{"formula": "a Ge vacancy with added H near the interface of pseudomorphic Si0.5Ge0.5 on Si(001)", "case": "3.5 Å into the Si0.5Ge0.5 from interface 1", "xc": "r²SCAN", "remark": "one site in one model; the same calculation in HSE06 missed its lab check", "thermodynamic charge transition level ε(0/-1) referenced to the Si0.5Ge0.5 valence band maximum [eV]": 0.14, "thermodynamic charge transition level ε(-1/-2) referenced to the Si0.5Ge0.5 valence band maximum [eV]": 0.42}
{"formula": "diamond (carbon)", "case": "substitutional Mn impurity, charge 0, spin 1/2, about D2d symmetry, nucleus: C with 4 C at 1.51 to 1.55 Å, 2.55 Å from the atom with the most spin, mean of 4 alike", "xc": "r²SCAN on HSE06 geometries", "remark": "in a test radical the isotropic part was over 25% off the all-electron value", "A_iso(¹³C) [MHz]": 27.7, "b(¹³C) (where A∥ = a + 2b) [MHz]": 2.61}
{"formula": "O vacancy with 2 N in place of 2 O beside it near the interface of Al2O3 on As-terminated In0.5Ga0.5As(001)", "case": "a-Al2O3 region, 1.0 Å from interface 1 (top face of As-terminated In0.5Ga0.5As(001) facing Al2O3)", "xc": "HSE06", "remark": "one site in one model; one charge is only metastable; includes a wider rearrangement of the stack; its depth differs with its charge; this method missed its lab check", "thermodynamic charge transition level ε(0/-1) referenced to the In0.5Ga0.5As valence band maximum [eV]": 2.26}
{"formula": "4H-CSi", "case": "substitutional Ti on the Si site complexed with substitutional S on the C site (TiSi–SC), 4H phase, charge state +2, on the C site coordinated by 4 Si at 1.89 Å and the Si site coordinated by 4 C at 1.88 to 1.89 Å", "xc": "r²SCAN", "average net Bader charge of 3 carbon atoms at a distance of 2.3 Å from the defect centre [e]": -2.46, "average net Bader charge of 3 silicon atoms at a distance of 2.9 Å from the defect centre [e]": 2.71, "average net Bader charge of 4 carbon atoms at a distance of 3.4 Å from the defect centre [e]": -2.73, "Bader atomic charge at a single C site (distance to defect centre: 3.5 Å) [e]": -2.62, "average net Bader charge of 3 silicon atoms at a distance of 3.6 Å from the defect centre [e]": 2.70, "average net Bader charge of 3 carbon atoms at a distance of 4.3 Å from the defect centre [e]": -2.72}
{"formula": "trigonal NTa2", "sg": "P-31m, No. 162", "case": "V_Ta–Br complex, Br adjacent to 7 Ta and 4 N", "xc": "r²SCAN", "smallest ħω of the three localized Br modes in a rigid host lattice [meV]": 17, "Br vibrational energy ħω (middle of three modes, frozen host lattice) [meV]": 27, "ħω_max of the three Br modes (fixed host) [meV]": 28}
{"formula": "Ca,Nb-codoped polar orthorhombic HfO2 (Pca2₁) with 3.12% Ca and 6.25% Nb on the cation sites", "case": "0 GPa, one Hf29Nb2CaO64 quasirandom supercell, spatially uniform +P to −P switching, tetragonal pathway", "xc": "GGA-PBEsol", "remark": "not checked against measurements", "barrier height for polarization switching [meV per formula unit]": 66.5, "energy of the switched state referenced to the as-built state, dopants staying on the same sites [meV per formula unit]": -3.8, "half the switched polarization along c [μC/cm2]": 54.6}
{"formula": "Al(111) (clean surface)", "case": "C atom (bonded to 3 H and N; one of 4 alike) of intact adsorbed SiMe2(NMe2)2, adsorbed at an areal density of 0.91/nm²", "xc": "r²SCAN on r²SCAN+rVV10 geometries", "initial-state Bader charge of C (no core hole) [e]": 0.24}
{"formula": "hydroxyl-covered monoclinic ZrO2(-111) with a bridging OH density of 4.5 × 10¹⁴ cm⁻²", "case": "P atom (in ClP; bonded to Cl, and to 2 O of the surface) of reacted PCl3 (split into ClP (on O) and 2 × Cl (on Zr)), adsorbed at an areal density of 0.75/nm²", "xc": "HSE06 ΔSCF on r²SCAN+rVV10 geometries", "remark": "not checked against measurements; other products may be lower", "E_B(P 2p3/2) − E_B(P 2p3/2 of P bonded to 3 Cl in gas-phase PCl3) [eV]": -2.22}